DFT results

Crystal	Case	Functional	Remark	Result
amorphous Al₂O₃ with 7.2×10¹⁴ OH/cm²	GaCl3 adsorbed on a full inhibitor layer of aniline (bound by aniline + OH* → C6H6N* + H2O; 4.5 per nm²), 1.11 nm² periodic slab model	ωB97M-V//r2SCAN+rVV10	not checked against measurements; one patch of a glass that a learned potential made; the slab has a lower form	adsorption energy of the intact molecule, negative when bound -0.57 eV
bare W(110) slab	reaction C3H7O* + H2 → iPrOH + H* at a full inhibitor layer of isopropanol (bound by iPrOH → C3H7O* + ½ H2; 4.0 per nm²), 1.48 nm² periodic slab model	RPBE//r2SCAN+rVV10	r2SCAN+rVV10 missed its lab check on layers' densities and losses	energy of the adsorbed products relative to the separated reactants 0.26 eV; reaction energy from the separated reactants to the separated products -0.66 eV; gaseous product desorption energy -0.92 eV
bare cubic TaN(100), distorted	reaction MoCl5 → MoCl4* + Cl*, 1.54 nm² periodic slab model	rev-vdW-DF2//r2SCAN+rVV10	r2SCAN+rVV10 missed its lab check on barriers; from a constrained structure, not a true saddle; includes a rearrangement of the surface; its electronic state is in doubt; the ideal slab's distortion is peculiar to this cell	surface reaction barrier starting from the adsorbed state 0.47 eV
a-HfO₂ surface covered with fluorine at 6.7 atoms/nm²	reaction F* + Hf(MeCp)2Me(OMe) → Me* + Hf(MeCp)2F(OMe) (Hf(MeCp)2Me(OMe) = methoxo(methyl)bis(methylcyclopentadienyl)hafnium), 1.19 nm² periodic slab model	optB88-vdW//r2SCAN+rVV10	r2SCAN+rVV10 missed its lab check on barriers; a lower path may exist; one patch of a glass that a learned potential made; the slab has a lower form	surface reaction barrier starting from the adsorbed state 1.61 eV; saddle-point energy relative to the isolated reactants -0.42 eV